Simulation summary

At the GGA-PBE level, YCo(BO3)2 (R-3) shows a volume of 10.0 Å³ per atom.